GGA-PBEsol gives a carbon atom occupying a sulfur lattice site in Cu1 S2 Se3 Y6 (C2/m) (1 out of 8) an energy of substitution of 3.3 eV.